With DFT-LDA, we obtain for tetragonal Bi2Pd a min. optical phonon freq. at Γ (imag. as negative) of 44.62 cm⁻¹.